Calculated properties

| Compound | Symmetry | Functional | Result | observed |
|---|---|---|---|---|
| Se4SnSrZn | Ama2 | DD-r2SCANH with spin-orbit coupling | calculated electronic band gap 2.96 eV | Se4SnSrZn (orthorhombic): band gap = 2.14 eV |
| (110)-oriented GaKTe2 surface | I-42d | r2SCAN+rVV10 | IP 4.93 eV | - |
| Hf6ON | R-3 | r2SCAN meta-GGA | calculated density 13.25 g/cm³; ΔE vs. competing phases 4 meV/atom; cohesive energy Ec 6.98 eV/atom; total DOS at the Fermi energy 0.36 per eV per atom | - |
| TmTiGe | P4/nmm | r2SCAN meta-GGA | formation energy -0.81 eV/atom | - |
| CdCl3Li | P2_1/m | r2SCAN meta-GGA | modulus of rigidity (G) 9 GPa; Young's modulus of elasticity 24 GPa | - |
| Bi2Ge3Se6 | R3m | r2SCAN meta-GGA | cell volume per atom 26.6 Å³/atom | - |
| BCo4La | P6/mmm | r2SCAN meta-GGA | formation energy -0.10 eV/atom | - |
| Y2TiWO8 | C2 | G0W0 with the Bethe-Salpeter equation (from r2SCAN) | G0W0-BSE energy of the first direct exciton 4.15 eV; calculated exciton binding energy included in the optical gap 0.80 eV | - |